Simulation summary

Zr3N2O3 [Cmcm], -0.5% uniaxial strain along [001]
functional: PET-OMAD-S (machine-learned potential)
mean atomic volume: 14.1 Å^3/atom